Si_C near the interface of SiO$_{2}$ with the polar (0001) and (000-1) faces of 4H-SiC, 3.8 Å deep in 4H-SiC from interface 1, SiO$_{2}$ on the (0001) Si face, 4-fold Si-coordinated site; HSE06 (remark: one site in one model; shallow levels aren't counted); trap charge state in equilibrium with E$_{F}$ at E$_{v}$ of 4H-SiC: 1 e; stable charge q for a Fermi energy at the 4H-SiC conduction-band edge: 0.00 e